compound; space group; system; functional; remark; result
indium gallium zinc oxide; P2/m; lithium-lithium pair (Li_Zn–Li_Zn), cation-ordered structure, total magnetic moment 1 μB for q = +1 and 0 μB for q = 0; HISS; "from an extrapolated curve; such barriers missed their lab check, and real ones can be far lower"; "Marcus barrier for electron capture in charge state +1 0.42 eV; hole capture barrier E_b (classical, CCD, initial charge state q = 0) 0.06 eV; Marcus barrier for valence-band hole capture by the 0 charge state 0.04 eV"
molybdenum hemicarbide; Pbcn; germanium on the molybdenum site (Ge_Mo); RPBE on r2SCAN geometries; not checked against measurements; solution energy of Ge relative to bulk Ge and bulk Mo 2.83 eV
4H-SiC; P63mc; Ir on Si's site, 4H polytype, charge 0, spin 1/2, on the hexagonal site of Si, about Cs symmetry, nucleus: Ir with 4 C at 1.99 to 2.05 Å, part of the defect and with the most spin; DD-PBE0 on HSE06 geometries; -; Voronoi spin population of the atom 0.372 electrons
one N atom on free-standing single-layer 1H-WS₂ with an opposite-face S divacancy of minimal separation; -; -; HSE06-D3(BJ) on r2SCAN+rVV10 geometries; barely checked against measurements; "adsorption energy E_ads at the most favourable site (referenced to the free atom, positive means bound) 6.60 eV; adsorption energy referenced to ½ N₂, at the deepest site -1.73 eV; relative stability vs an adatom on the pristine sheet at the deepest site (negative = more stable) -5.77 eV"
wurtzite gallium mononitride; P6₃mc; interstitial gold (Auᵢ), charge state +1; r²SCAN; -; "⟨q_Bader⟩ over 2 Ga atoms at 3.2 Å from the defect centre 1.62 e; net atomic charge from Bader analysis for one Ga atom 3.3 Å from the center of the defect 1.62 e; ⟨q_Bader⟩ over 2 Ga atoms at 3.4 Å from the defect centre 1.60 e; net atomic charge from Bader analysis for one Ga atom 3.6 Å from the center of the defect 1.59 e; ⟨q_Bader⟩ over 2 N atoms at 3.8 Å from the defect centre -1.59 e; net atomic charge from Bader analysis for one Ga atom 5.1 Å from the center of the defect 1.61 e"
tungsten silicide; -; step running along the [33̄1] direction on the (110) facet, C11b-type, bulk-terminated one-layer-high step, vicinal (5 4 3̄), terrace width 10.2 Å, mean over 6-fold-coordinated Si (cutoff 3.13 Å); GGA-PBEsol; -; "outward displacement from the bulk position normal to the vicinal surface -0.03 Å; average bond length change relative to bulk -0.5 %"
CH(ads) → C(ads) + H(ads) on Ti₅Si₃(0001) with Si/Ti termination; -; -; RPBE//rev-vdW-DF2; "not checked against measurements; the program warned about an electronic state; an adsorbed atom has sunk below the surface"; energy of reaction with all species adsorbed separately -2.71 eV
β-Si3N4(0001) with 6.0 NH2 and 6.0 NH per nm²; -; "band of the bend of NH bonded to two Si (mixed with the torsion of NH2 bonded to Si; the lower in wavenumber of 2 such; one mode per cell) at the reacting site after the step N-H* + HfCl4 → N-HfCl3* + HCl, 1.5 nm² cell"; GGA-PBEsol; "such values missed their lab check in r2SCAN+rVV10; the product may have lower forms"; band position (harmonic approximation) 689 1/cm
corundum (aluminum(III) oxide); -; yttrium-carbon pair (Y_Al–C_Al), ground-state configuration in each charge state; DD-r2SCAN; not checked against measurements; "trace of the relaxation volume tensor for q = -1, E_F at the VBM 15.1 Å³; relaxation volume at charge -1, Fermi level at the bottom of the conduction band 7.1 Å³; biaxial strain coefficient of the formation energy ((001) plane, tensile strain positive) in charge state -1, Fermi energy at the valence-band maximum -407 meV/%; minimum ∂E_form/∂ε over orientations, uniaxial tension along [100] with lateral relaxation, charge state -1, Fermi level at E_v -196 meV/%; max ∂E_form/∂ε for [100] uniaxial stress, tension positive, maximum taken over orientations, charge state q = -1, ε_F = VBM -82 meV/%"
Si(100)-(2×1) passivated with one Br per dimer atom, in which 1.7 Br/nm² have been swapped for F; -; reaction Br(surface) + HF(g) → F(surface) + HBr(g), cell area 1.18 nm²; RPBE//r2SCAN+rVV10; r2SCAN+rVV10 missed its lab check on metals; "mean reaction energy between zero coverage and this coverage -0.38 eV; mean energy of reaction for raising the coverage from 0.8 per nm² to this value -0.37 eV"
hydrogenated amorphous silicon, with 10% H (modelled as H12Si108); -; reaction Si-H + CH3OH → Si-OCH3 + H2 of one molecule with one Si-H bond, at one 1.49 Å bond picked as typical, with the attacked Si bonded to 1 H and 3 Si, and the leaving H to 1 Si; r2SCAN on r2SCAN+rVV10 geometries; "the same calculation in r2SCAN+rVV10 missed its lab check on reaction energies; a learned potential made the glass; some cells of the glass have a lower form"; reaction energy (relative to the gas-phase molecule and pristine glass, by-product in the gas phase, negative if exothermic) 0.22 eV
zinc-blende aluminium arsenide; -; interstitial phosphorus (Pᵢ), charge state -1; GGA-PBEsol; from a small supercell, whose images affect the defect strongly; "distance between P and its nearest Al neighbour 2.27 Å; spring constant for stretching between phosphorus and the closest aluminum atom 9.3 eV/Å²; distance between P and its nearest As neighbour 2.37 Å; spring constant for stretching between phosphorus and the closest arsenic atom 7.9 eV/Å²; d(P–Al) for the 2nd–3rd nearest Al atoms 2.42 Å; bond-stretching force constant between phosphorus and each of its 2nd to 3rd closest aluminum atoms 4.4 eV/Å²"
beta-gallium sesquioxide; -; zinc-iron pair (Zn_Ga–Fe_Ga), charge -1, spin 5/2, on the Ga site with 4 O at a mean 1.84 Å and the Ga site with 6 O at a mean 2.00 Å, about C1 symmetry, nucleus: O with 2 Ga at 1.84 to 1.94 Å and 1 Fe at 1.97 Å, 1.97 Å from the atom with the most spin; r2SCAN on HSE06 geometries; in a test radical the isotropic part was over 25% off the all-electron value; "¹⁷O Fermi contact term -15.2 MHz; ¹⁷O dipolar hyperfine coupling T (A∥ = a_iso + 2T) -2.51 MHz"
a-In–Ga–Zn–O with cation ratio In:Ga:Zn = 5:1:6; -; "O atom (neighbours Zn at 2.03 Å (which has 4 O), In at 2.10 Å (5 O), In at 2.11 Å (6 O), In at 2.17 Å (6 O); 3.94 Å from the defect) at an O vacancy with one H 2.7 Å away (charge -1; as H on metal; the missing O was bonded to 1 In and 3 Zn; the metals nearest to the vacant site are Zn at 1.6 Å, Zn at 1.8 Å, In at 2.0 Å, Zn at 2.2 Å and Zn at 3.1 Å)"; r²SCAN; "such values missed their lab check; a learned potential made the glass; it may ionize in a larger cell; metals trap two of the electrons, and in HSE06 such forms are almost never as stable as charge +1"; "¹⁷O quadrupole coupling constant (C_Q) 3.66 MHz; electric field gradient asymmetry parameter 0.51"
alpha-calcium difluoride; -; rhodium on the calcium site (Rh_Ca); r²SCAN; -; "nearest-neighbour distance d_NN of Rh (neighbour: F), charge -1 2.41 Å; off-center displacement of Rh (charge state -1) 0.00 Å; nearest-neighbour distance d_NN of Rh (neighbour: F), charge -2 2.26 Å; off-center displacement of Rh (charge state -2) 1.24 Å; nearest-neighbour distance d_NN of Rh (neighbour: F), charge -3 2.08 Å; off-center displacement of Rh (charge state -3) 1.31 Å"
gas-phase dissociation SiMe(NMe2)2⁺ → SiMe(NMe2) + NMe2⁺ (rearranged); -; -; ωB97M-V//ωB97X-D3(BJ); not checked against measurements; dissociation energy at 0 K 2.85 eV